First-principles data

At the LAK on r2SCAN geometries level, a Ga atom (with a share of the trapped electrons; neighbours O at 1.89, 1.90 and 1.91 Å; nearest metal Zn at 2.56 Å; 1.7 Å from the defect) at an O vacancy (charge 0; the missing O was bonded to 1 In, 1 Ga and 1 Zn; nearest metals Ga at 1.7 Å, Zn at 1.8 Å, In at 2.4 Å, Zn at 3.2 Å and In at 3.4 Å) in amorphous InGaZnO4 (remark: such values missed their lab check; a learned potential made the glass; the sign means little, as η is near 1) shows a quadrupole coupling C_Q of ⁷¹Ga of 17.8 MHz and a field-gradient asymmetry η of 0.94.